We ran r2SCAN on Ag2PbGaF8 (silver lead gallium fluoride) [P2/m] and found that its avg. spin mag. moment per Ag (own + induced) is 0.50 μ_B.